InCu2Sn3 (space group No. 187); DFT-LDA; density of states within about 0.2 eV of the Fermi level: 0.402 states/eV per atom
ZrNbTa2Ge2 (space group P4mm); TM; density of states within about 0.2 eV of the Fermi level: 0.439 states/eV per atom
Al2Cd2ZnTe6 (space group No. 1); DFT (PBEsol); lowest optical phonon at the zone centre (negative if imaginary): 34.91 cm⁻¹; mean electronic relative permittivity: 8.247; long-wavelength refractive index (mean over directions): 2.872
Co3Si (space group No. 225); HSE06 hybrid DFT; lowest optical phonon at the zone centre (negative if imaginary): 190.4 cm⁻¹
copper(III) fluoride (space group No. 12); HSE06+D3(BJ) (remark: without LO-TO splitting); top optical phonon: 528 cm⁻¹
ordered Mg0.5Cd0.5O (space group No. 59); r2SCAN meta-GGA (remark: without LO-TO splitting); top optical phonon: 525 cm⁻¹
Rb4Sn3GeSb2Bi2 (space group Cm); PET-OMat-S+D3(BJ) (machine-learned potential); shear modulus (Hill average): 11.39 GPa; Young's modulus (Hill average): 29.39 GPa; highest zone-centre vibration of the computed cell: 189.3 cm⁻¹; energy of mixing from Rb2Sn2SbBi and Rb2Ge2SbBi in the P3m1 structure: 6.258 meV/atom; Poisson's ratio (Hill average): 0.291; longitudinal speed of sound in a polycrystal: 2.723 km/s
Al4Se3O2 (space group No. 12); PET-MAD-S 1.6 (machine-learned potential) (remark: without LO-TO splitting); top optical phonon: 635 cm⁻¹
ScHAt2 (space group No. 194), in the YHAt2 lattice; rVV10; calculated smallest direct gap: 1.633 eV
In4Al3P4Bi3 (space group No. 160); r2SCAN meta-GGA; energy of formation: -0.21 eV per atom
TaTiN2 (space group No. 59), in the TiMoN2 lattice; DFT (PBEsol); density of states within about 0.2 eV of the Fermi level: 0.352 states/eV per atom
Au4Si (space group I-42m), -3% uniaxial strain along [110]; optB88-vdW; density of states within about 0.2 eV of the Fermi level: 0.124 states/eV per atom; energy relative to the unstrained cell: 1.427 meV/atom; uniaxial stress, positive in tension: -1.148 GPa